| Compound | System | Method | Remark | Arrhenius activation energy of the reaction from the adsorbed state (250 °C) [eV] | Log10 of the prefactor of the reaction from the adsorbed state in s⁻¹ (250 °C) | Log10 of the rate constant of the reaction from the adsorbed state in s⁻¹ (250 °C) | Log10 of the reverse rate constant in s⁻¹ (250 °C) | Log10 of the reaction probability per collision (250 °C) |
|---|---|---|---|---|---|---|---|---|
| a-SiO₂ slab with 4.1 surface OH per nm² | reaction Mo(cht)(CO)3 → Mo(cht)(CO)2* + CO (Mo(cht)(CO)3 = tricarbonyl(cycloheptatriene)molybdenum) at a full inhibitor layer of trimethoxy(propyl)silane (bound by Si(nPr)(OMe)3 + H* → SiC5H13O2* + CH4O; 2.8 per nm²), less one molecule per cell,, 1.45 nm² cell, gas at 10 Pa | transition-state theory on r²SCAN+rVV10 | not checked against measurements; from a constrained structure, not a true saddle; one patch of a glass that a learned potential made; the slab has a lower form; with estimated vibrations | 1.45 | 12.8 | -1.1 | 10.5 | -11.1 |